Calculations on the removal of one surface atom as H2O(g) on reorganized amorphous Al2O3 surface with fluorine after HF adsorption to a coverage of 7.2 nm⁻² (A = 1.11 nm² per surface cell) with RPBE//r²SCAN+rVV10 (remark: not checked against measurements; a rebuilt layer, which a real surface needn't reach; an upper bound; one patch of a glass that a learned potential made) yield a removal energy (at the easiest site found, with any ligands taken from the surface) of 0.63 eV. Calculations on the removal of one surface atom as GeCl(g) on Ge(111), with one Cl on each top Ge atom, after adsorbing 1.6 O per nm² (1.25 nm² cell) with RPBE//r²SCAN+rVV10 (remark: not checked against measurements; a rebuilt layer, which a real surface needn't reach; an upper bound) yield a removal energy (at the easiest site found, with any ligands taken from the surface) of 2.09 eV. Calculations on the removal of one surface atom as Zr(g) on initially clean ZrN(100) with 7.2 nm⁻² of N replaced, each by 2 O (A = 0.84 nm² per surface cell) with rev-vdW-DF2//r²SCAN+rVV10 (remark: not checked against measurements; a rebuilt layer, which a real surface needn't reach; an upper bound) yield a removal energy (at the easiest site found, with any ligands taken from the surface) of 8.38 eV. Calculations on the removal of one surface atom as H2O(g) on 0.9 HF/nm² adsorbed on hydroxylated monoclinic ZrO2(001) with an initial bridging-OH coverage of 7.5 nm⁻² (A = 1.07 nm² per surface cell) with r²SCAN+rVV10 (remark: not checked against measurements; an upper bound) yield a removal energy (at the easiest site found, with any ligands taken from the surface) of 1.62 eV. Calculations on the removal of one surface atom as NbO2(g) on O-covered Nb(110) at a coverage of 4.3 O atoms/nm², starting from the clean surface (A = 0.92 nm² per surface cell) with RPBE//r²SCAN+rVV10 (remark: not checked against measurements; an upper bound) yield a removal energy (at the easiest site found, with any ligands taken from the surface) of 7.50 eV. Calculations on the removal of one surface atom as H2O(g) on initially bare anatase TiO2(001), after adsorbing 5.5 HCl per nm² (1.28 nm² cell) with RPBE//r²SCAN+rVV10 (remark: not checked against measurements; a rebuilt layer, which a real surface needn't reach; an upper bound; the starting surface has a lower form) yield a removal energy (at the easiest site found, with any ligands taken from the surface) of 0.56 eV. With rev-vdW-DF2//r²SCAN+rVV10, we obtain for the removal of one surface atom as SnBr4(g) on rutile SnO2(110) hydroxylated with 4.7 terminal + 4.7 bridging OH nm⁻², with 4.7 OH nm⁻² exchanged for Br (A = 1.29 nm² per surface cell) (remark: not checked against measurements; an upper bound; sensitive to the slab's thickness) a removal energy (at the easiest site found, with any ligands taken from the surface) of 4.97 eV. Calculations on the removal of one surface atom as IrF3(g) on 15.7 F per nm² adsorbed on Ir(111) bearing a (2×2) quarter-monolayer of O in fcc hollows (A = 1.02 nm² per surface cell) with rev-vdW-DF2//r²SCAN+rVV10 (remark: not checked against measurements; a rebuilt layer, which a real surface needn't reach; an upper bound) yield a removal energy (at the easiest site found, with any ligands taken from the surface) of 3.82 eV. With r²SCAN+rVV10, we obtain for the removal of one surface atom as SiCl2(g) on HCl-covered Si(111)-(2×2) adatom–rest-atom reconstruction (7.8 HCl per nm², starting from the bare surface) (A = 1.53 nm² per surface cell) (remark: not checked against measurements; a rebuilt layer, which a real surface needn't reach; an upper bound) a removal energy (at the easiest site found, with any ligands taken from the surface) of 1.74 eV. With RPBE//r²SCAN+rVV10, we obtain for the removal of one surface atom as GeH2(g) on Si0.5Ge0.5(100)-(2×1), with one H on each dimer atom, after adsorbing 2.4 HCl per nm² (1.23 nm² cell) (remark: not checked against measurements; a rebuilt layer, which a real surface needn't reach; an upper bound; one random arrangement of the alloy) a removal energy (at the easiest site found, with any ligands taken from the surface) of 2.05 eV. With HSE06//r²SCAN+rVV10, we obtain for the removal of one surface atom as Si(g) on 4H-SiC(000-1) with one H on each top C atom, after adsorbing 6.1 O per nm² (A = 0.98 nm² per surface cell) (remark: not checked against measurements; a rebuilt layer, which a real surface needn't reach; an upper bound; on the hexagonally stacked one of this polytype's two terraces; this coverage is unstable against its neighbours, or a lower structure was missed) a removal energy (at the easiest site found, with any ligands taken from the surface) of 9.71 eV. Calculations on the removal of one surface atom as CCl4(g) on diamond(100)-(2×1), with one H on each dimer atom, after replacing 11.9 H per nm² by Cl (1.01 nm² cell) with RPBE//r²SCAN+rVV10 (remark: not checked against measurements; an upper bound) yield a removal energy (at the easiest site found, with any ligands taken from the surface) of 0.28 eV. With rev-vdW-DF2//r²SCAN+rVV10, we obtain for the removal of one surface atom as H2O(g) on α-SiO2(0001) (quartz, bare siloxane termination + 2.8 adsorbed HF per nm²) (A = 1.44 nm² per surface cell) (remark: not checked against measurements; a rebuilt layer, which a real surface needn't reach; an upper bound) a removal energy (at the easiest site found, with any ligands taken from the surface) of 1.90 eV. With r²SCAN+rVV10, we obtain for the removal of one surface atom as WO2Cl2(g) on initially bare monoclinic WO3(001), after adsorbing 3.7 HCl per nm² (1.08 nm² cell) (remark: not checked against measurements; an upper bound) a removal energy (at the easiest site found, with any ligands taken from the surface) of 4.14 eV. Calculations on the removal of one surface atom as H2O(g) on surface formed by adsorbing HBr on bare rutile GeO2(110) at an areal density of 8.4 nm⁻² (A = 1.07 nm² per surface cell) with r²SCAN+rVV10 (remark: not checked against measurements; a rebuilt layer, which a real surface needn't reach; an upper bound; sensitive to the slab's thickness) yield a removal energy (at the easiest site found, with any ligands taken from the surface) of 1.30 eV. Calculations on the removal of one surface atom as H2O(g) on amorphous Si2N2O whose surface holds 1.7 NH2, 3.4 OH and 3.4 NH per nm², following adsorption of 5.1 HCl per nm² (A = 1.18 nm² per surface cell) with r²SCAN+rVV10 (remark: not checked against measurements; a rebuilt layer, which a real surface needn't reach; an upper bound; one patch of a glass that a learned potential made; the starting surface has a lower form) yield a removal energy (at the easiest site found, with any ligands taken from the surface) of 2.14 eV. With RPBE//r²SCAN+rVV10, we obtain for the removal of one surface atom as MgCl2(g) on hydroxylated MgO(111) with 13.1 bridging OH/nm², plus 4.4 adsorbed HCl/nm² (A = 0.92 nm² per surface cell) (remark: not checked against measurements; a rebuilt layer, which a real surface needn't reach; an upper bound) a removal energy (at the easiest site found, with any ligands taken from the surface) of 1.89 eV. With r²SCAN+rVV10, we obtain for the removal of one surface atom as ZnCl2(g) on initially bare amorphous InGaZnO4 surface at an adsorbed HCl coverage of 12.0 nm⁻² (A = 1.16 nm² per surface cell) (remark: not checked against measurements; a rebuilt layer, which a real surface needn't reach; an upper bound; one patch of a glass that a learned potential made) a removal energy (at the easiest site found, with any ligands taken from the surface) of 2.20 eV.